Calculated properties

LiMgFe4O8 (space group F-43m) | r2SCAN meta-GGA (remark: not the ground state) | magnetic moment 1.36 μB per atom